First-principles data

Task: estimate the r2SCAN+SOC result for Zr(Nb) in Nb [I4/mmm, no. 139] (under +1.5% of biaxial strain in the (001) plane, 1 in 32) (remark: doubtful).
Answer: density of states within about 0.4 eV of the Fermi level 1.316 states/eV per atom